{"formula": "amorphous SiO2 with 4.1 F per nm²", "case": "reaction RuO4 → RuO4* (with its Ru=O added across a bond of the surface's Si, which opens), 1.45 nm² cell, gas at 10 Pa", "xc": "transition-state theory on rev-vdW-DF2//r2SCAN+rVV10", "remark": "this method missed its lab check on sticking probabilities; a higher saddle may lie on the way; an unconfirmed saddle; one patch of a glass that a learned potential made; the product can fall back, so it assumes a further step that takes 1 s; the product is barely a minimum; the slab has a lower form; with estimated vibrations", "log10(net TOF / s⁻¹) at 150 °C, without competing reactions": -20.8, "log10(net TOF / s⁻¹) at 250 °C, without competing reactions": -19.2, "log10(net TOF / s⁻¹) at 350 °C, without competing reactions": -18.2, "log10(net TOF / s⁻¹) at 450 °C, without competing reactions": -17.3}
{"formula": "InGaZnO4 with an amorphous structure", "case": "O atom (neighbours Ga at 1.84 Å (which has 5 O), Zn at 1.97 Å (4 O), In at 2.10 Å (4 O)), defect-free, quenched sample 6, 1 eV broadening, energy scale calibrated to ZnO's measured peak", "xc": "LAK with a full core hole on r2SCAN geometries", "remark": "not checked against measurements; a learned potential made the glass", "absolute height of the 1st of 3 peaks in the oxygen K-edge absorption spectrum [Mb]": 0.88, "maximum cross-section σ_max of O K-edge absorption peak 2 of 3 [Mb]": 0.78, "σ_abs at the 3rd of 3 O K-edge peaks [Mb]": 0.47}
{"formula": "Ni_Mo in Mo(110) (site depth 2.1 Å)", "xc": "rev-vdW-DF2", "Ni z-coordinate relative to the top atoms of the clean slab (positive towards vacuum) [Å]": -2.23, "Ni off-centering distance [Å]": 0.10, "nearest Ni–Mo separation [Å]": 2.67, "Bader effective charge of Ni [e]": -0.39, "maximal displacement magnitude among host atoms [Å]": 0.14}
{"formula": "clean Ru(0001)", "case": "Si atom (in SiH; bonded to H, and to 3 Ru of the surface) of reacted SiH4 (split into SiH (on Ru) and 3 × H (on Ru)), coverage 0.99 per nm²", "xc": "r2SCAN+rVV10", "remark": "other products may be lower", "d_Si-H [Å]": 1.49, "adsorbate–substrate bond distance d(Si–Ru) [Å]": 2.35, "height along the surface normal, measured from the adsorbate-free slab's topmost heavy atom [Å]": 1.8}
{"formula": "unsupported (100) nanosheet comprising 6 cationic layers of m-HfO2 (P21/c)", "case": "with 2 HF taken up on each face per 27 Å² cell", "xc": "r2SCAN+rVV10", "remark": "not checked against measurements", "interlayer relaxation between cation layers 1 and 2 relative to the bulk (numbered from the surface, averaged over both faces) [%]": 0.4, "interlayer relaxation between cation layers 2 and 3 relative to the bulk (numbered from the surface, averaged over both faces) [%]": 0.0, "interlayer relaxation between cation layers 3 and 4 relative to the bulk (numbered from the surface, averaged over both faces) [%]": 0.1}
{"formula": "gadolinium substituting for aluminum at the 180-degree domain wall on (21-30) in wurtzite AlN", "case": "an IDB* with a kink every 2½ cells, whose step moves those kinks, charge 0, one defect per 82 Å² of wall", "xc": "PBEsol on r2SCAN+rVV10 geometries", "remark": "not checked against measurements", "magnitude of the defect energy difference between the two domains [eV]": 0.000}
{"formula": "acetylacetone (enol) adsorbed on amorphous Al2O3 with 7.2 F per nm²", "case": "coverage 0.90 per nm², intact", "xc": "HSE06-D3//r2SCAN+rVV10", "remark": "not checked against measurements; one small patch, and a learned potential made the glass; the surface is metastable, as it has a lower form", "E_slab+ads − E_slab − E_ads,free [eV]": -1.94}
{"formula": "(2×1) Si(100) with one fluorine atom chemisorbed on each atom of the surface dimers", "case": "etch step (*Si)2(*SiF)SiF + ClF(g) → (*Si)(*SiF)SiF2 + *SiCl (ClF breaking the Si-Si back bond), 1.18 nm² cell", "xc": "r2SCAN+rVV10", "Si-F distance at the transition state (a bond that the reaction forms) [Å]": 2.59, "Si-Cl distance at the transition state (a bond that the reaction forms) [Å]": 3.98, "fluorine–chlorine separation in the transition state for the bond that breaks [Å]": 1.86, "scissile Si–Si bond length in the transition-state geometry [Å]": 2.42, "TS imaginary frequency (lower bound) [1/cm]": 282}
{"formula": "clean Ge(001)-2×1", "case": "reaction SiHCl3(g) → SiCl3* + H* (dissociative adsorption) at the two atoms of one dimer (bare Ge and bare Ge), 2.56 nm² cell", "xc": "r2SCAN+rVV10", "ΔE_ZPE of the intrinsic activation barrier (adsorbed state → TS) [eV]": -0.05, "zero-point energy correction to the transition-state energy relative to the separated reactants [eV]": -0.04, "zero-point vibrational contribution to ΔE_ads in the pre-reaction state [eV]": 0.01, "ZPE contribution to the overall reaction energy, from the separated reactants to the product [eV]": -0.01}
{"formula": "an isolated pair of neutral Al and Sr atoms", "case": "lowest electronic state found, relative to the separate atoms", "xc": "scalar-relativistic r2SCAN", "remark": "not checked against measurements", "interaction potential at an internuclear distance of 1.8 Å [eV]": 6.585, "interaction potential at an internuclear distance of 2 Å [eV]": 3.294, "interaction potential at an internuclear distance of 2.2 Å [eV]": 1.324, "interaction potential at an internuclear distance of 2.4 Å [eV]": 0.177, "interaction potential at an internuclear distance of 2.6 Å [eV]": -0.424, "interaction potential at an internuclear distance of 2.8 Å [eV]": -0.659}
{"formula": "SiH3N(CH3)2 on Si-terminated CoSi2(111) with 3.6 preadsorbed N(CH3)2 per nm²", "case": "1.12 nm² cell", "xc": "optB88-vdW//rev-vdW-DF2", "remark": "the same calculation in rev-vdW-DF2 missed its lab check on clean surfaces", "chemisorption or physisorption energy (negative if bound) [eV]": -0.59}